First-principles data

| Crystal | Symmetry | Theory | Largest spin magnetic moment in an atom-centered sphere [μB] |
|---|---|---|---|
| Bi2AuF12 | P-1 | r²SCAN+rVV10 | 0.57 |